Mg$_5$Ag$_4$Sn in P4/mmm by r2SCAN → mean atoms-in-molecules (AIM) charge on Mg 1.54 e, mean atoms-in-molecules (AIM) charge on Ag -1.61 e, mean atoms-in-molecules (AIM) charge on Sn -1.28 e
ZrNiAs in P6$_3$/mmc by r2SCAN → number of electrons in occupied 4p states per As atom 3.9, E$_F$-referenced center of mass of the occupied As 4p partial DOS -4.73 eV